rhombohedral Al4 Co3 Pt1 (R3) by PBEsol+DMFT -> calculated energy gap 0.00 eV
trigonal Al1 As3 Ga2 (P3m1) by HSE06 -> calculated energy gap 1.69 eV
monoclinic Br1 F1 Sn1 (C2/m), external pressure of 4 GPa by HSE06 -> calculated energy gap 2.76 eV
orthorhombic Mg1 O6 V2 (Amm2) by vdW-DF3-opt2 -> calculated energy gap 2.00 eV